Task: estimate the OFR2 result for IrIn₃O in R3̄c, no. 167.
Answer: density of states N(E) averaged over approximately EF ± 0.2 eV 0.264 states/eV per atom

Q: What does SevenNet-0 (machine-learned potential) give for Ga2Al6N4Sb3As in Cm (remark: doubtful: it relaxed to a cell whose proportions differ from the given one's by over 8%)?
A: The formation enthalpy is -0.38 eV atom⁻¹.

Q: What does r2SCAN+rVV10 give for ZnTiMg in P4/nmm, no. 129?
A: The formation enthalpy is -0.11 eV atom⁻¹.

Q: What does r2SCAN meta-GGA give for PdTi₂ZrSi₄ in Pm, no. 6 (+0.8% (010) biaxial strain)?
A: The volume per atom is 15.7 Å^3/atom.

Q: What does SevenNet-l3i5 (machine-learned potential) give for Ir₆CrNb in P4/mmm, no. 123 (remark: without LO-TO splitting)?
A: The highest optical phonon frequency at Γ is 249 cm⁻¹.

Task: estimate the MACE-MPA-0 (machine-learned potential) result for Cd₃NiPdPtZr₃ in P6̄2m, no. 189.
Answer: formation enthalpy -0.46 eV atom⁻¹

Task: estimate the r2SCAN meta-GGA result for RuO2 in C2/m (+1% biaxial strain in the (001) plane, other dimensions held).
Answer: mean nearest-neighbour distance 1.949 Å, d_min(O–first shell) 1.927 Å and longest O bond length in the first coordination shell 2.005 Å

Task: estimate the r2SCAN meta-GGA result for Li5AgSe4 in C2/m.
Answer: formation enthalpy -0.99 eV atom⁻¹

Task: estimate the MACE-MPA-0 (machine-learned potential) result for Ru₂MoTi₃ in P3̄m1, no. 164.
Answer: isotropic shear modulus μ (Hill approximation) 82.88 GPa, Young's modulus E in the Hill approximation 219.1 GPa, C11 311.2 GPa, C12 141.4 GPa, C13 167.8 GPa and C33 270.8 GPa

Task: estimate the WC result for Cd₂RuZr₆ in P6̄2m, no. 189.
Answer: density of states N(E) averaged over approximately EF ± 0.2 eV 1.216 states/eV per atom

Q: What does r2SCAN+rVV10 give for NiPtF₂ in R3̄m, no. 166?
A: The theoretical bandgap energy is 0.00 eV.

Q: What does r2SCAN meta-GGA give for WMo₃Ni₄S₁₆ in C2, no. 5?
A: The density of states N(E) averaged over approximately EF ± 0.4 eV is 0.570 states/eV per atom.

Task: estimate the r2SCAN+rVV10 result for SnVS₃Se in Pm, no. 6.
Answer: net spin moment 0.17 Bohr magnetons per atom

Q: What does r2SCAN+SOC give for Rh₃Cr in Pm3̄m, no. 221?
A: The net spin moment is 0.43 Bohr magnetons per atom.

Q: What does DFT (PBEsol) give for Ir₂TiB₄ in Immm, no. 71?
A: The density of states N(E) averaged over approximately EF ± 0.2 eV is 0.317 states/eV per atom.

Q: What does rev-vdW-DF2 give for Tl₂PbCaSe₂I₂ in R3m, no. 160?
A: The volume per atom is 34.5 Å^3/atom.